Calculations on AgH3F6 (P-1) with DFT-HSE06 yield a theoretical bandgap energy of 2.29 eV.